{"formula": "Ca2Bi2TeSe3Br2", "sg": "Cm", "xc": "PET-OMat-S+D3(BJ) (machine-learned potential)", "shear modulus (Hill average) [GPa]": 12.42, "Young's modulus (Hill average) [GPa]": 32.40, "highest zone-centre vibration of the computed cell [cm⁻¹]": 226.5, "energy of mixing from CaBiSe2Br and CaBiTe2Br in the C2/m structure [meV/atom]": 2.035, "Poisson's ratio (Hill average)": 0.304, "longitudinal speed of sound in a polycrystal [km/s]": 2.829}
{"formula": "Al6AsSb5", "sg": "Cm", "xc": "r2SCAN meta-GGA", "lattice constant a [Å]": 18.77, "lattice constant b [Å]": 4.311, "lattice constant c [Å]": 8.621}
{"formula": "AlInZr2", "sg": "P4/mmm", "xc": "DFT (PBEsol)", "energy of formation [eV per atom]": -0.44}
{"formula": "Sn2GeSi", "sg": "Pm", "case": "Sb substituting for Sn (site 4 of 6), 1 in 12", "xc": "DFT (PBEsol)", "substitution energy [eV]": 0.54}
{"formula": "Fe4Pt4Ni", "sg": "I4/mmm", "case": "(100) surface, 8.1 Å film", "xc": "r2SCAN meta-GGA", "theoretical band gap [eV]": 0.00}
{"formula": "L21 Cu2InMn", "case": "Mn-site Re, substituted fraction x = 1/8", "xc": "PBEsol+DMFT", "largest lasting moment of a d shell in the paramagnet [μB]": 3.617, "largest instantaneous moment of a d shell [μB]": 3.730}
{"formula": "L12 Rh3Ti", "case": "Rh-site Ca, substituted fraction x = 1/24", "xc": "r2SCAN meta-GGA", "substitution energy [eV]": 2.25}
{"formula": "MgRh2Zn", "sg": "P4/mmm", "case": "neutral Mg-on-Zn antisite, 32-atom cell, from the pure elements", "xc": "optPBE-vdW", "remark": "doubtful: it includes the strain energy of another functional's geometry", "defect formation energy [eV]": -0.12}
{"formula": "IrSi3Y", "sg": "I4mm", "xc": "PET-MAD-S 1.6 (machine-learned potential)", "volume [Å³ per atom]": 17.0}
{"formula": "ZnIn2TiO6", "sg": "R3", "case": "neutral O vacancy (3-fold site), 40-atom cell, from the pure elements", "xc": "r2SCAN+D3(BJ)-ATM", "defect formation energy [eV]": 4.90}
{"formula": "Cd6SrZn4", "sg": "P-6m2", "xc": "HSE06 hybrid DFT", "energy of formation [eV per atom]": -0.12}
{"formula": "MgLaPd2Al", "sg": "P4/nmm", "case": "(100) surface, 10.7 Å film", "xc": "r2SCAN meta-GGA", "surface energy [J/m²]": 1.07}
{"formula": "Cr3Te8Ti", "sg": "R-3m", "case": "isolated sheet, layer count 1", "xc": "r2SCAN+rVV10", "mean distance to the nearest neighbour [Å]": 2.718, "height between the outermost atoms [Å]": 3.427, "lattice constant a [Å]": 7.379}
{"formula": "Co7CrTa4", "sg": "C2", "case": "pair in the middle configuration", "xc": "HSE06 hybrid DFT", "remark": "doubtful: the cells may be in different spin or electronic states, so their differences needn't come from the stated change", "density of states within about 0.4 eV of the Fermi level [states/eV per atom]": 0.687}
{"formula": "Cu2S4SiSr", "sg": "I-42m", "xc": "PET-OMat-S (machine-learned potential)", "elastic constant C44 [GPa]": 27.25, "Poisson's ratio (Hill average)": 0.346, "longitudinal speed of sound in a polycrystal [km/s]": 4.638, "transverse speed of sound in a polycrystal [km/s]": 2.248, "elastic Debye temperature [K]": 276.8}
{"formula": "Si2Ti", "sg": "P3_212", "case": "Ti-site Ge, substituted fraction x = 1/9", "xc": "HSE06 hybrid DFT", "density of states within about 0.4 eV of the Fermi level [states/eV per atom]": 0.306}
{"formula": "Al5Ni", "sg": "I4/mcm", "xc": "r2SCAN meta-GGA", "lattice constant a [Å]": 6.168, "lattice constant c [Å]": 9.768}
{"formula": "W3MoS5Te3", "sg": "P3m1", "case": "Sb substituting for W (site 1 of 3), 1 in 9", "xc": "SevenNet-0 (machine-learned potential)", "remark": "doubtful: it includes the strain energy of another functional's geometry", "substitution energy [eV]": 2.06}
{"formula": "Cd2O4Zr", "sg": "P4_322", "xc": "MACE-MPA-0 (machine-learned potential)", "energy of formation [eV per atom]": -2.15}
{"formula": "Zr2Sn3S10", "sg": "P-3m1", "case": "In substituting for Sn (site 2 of 2), 1 in 9", "xc": "r2SCAN meta-GGA", "theoretical widest gap near the Fermi level [eV]": 1.012, "theoretical gap between filled and empty levels [eV]": 0.000}
{"formula": "B2CNi2Y", "sg": "I4/mmm", "case": "neutral C vacancy, 30-atom host supercell, chemical potentials taken from the elemental phases", "xc": "SevenNet-l3i5 (machine-learned potential)", "defect formation energy [eV]": 0.98}
{"formula": "CGeSi3", "sg": "R-3m", "case": "neutral Ge on the Si site (site 1 of 3), supercell size: 40 atoms", "xc": "r2SCAN+SOC", "density of states within about 0.4 eV of the Fermi level [states/eV per atom]": 0.054}
{"formula": "HoKS2", "sg": "R-3m", "xc": "HSE06 hybrid DFT", "remark": "not the ground state; doubtful: the run may have ended in a false, metastable or unconverged electronic or spin state", "largest spin moment on one atom [μB]": 3.922}
{"formula": "Fe3Co4", "case": "(001) film, about 10 Å thick ({100} on the underlying cubic axes), with Ni for the outermost Co", "xc": "DFT-LDA", "work function [eV]": 5.02}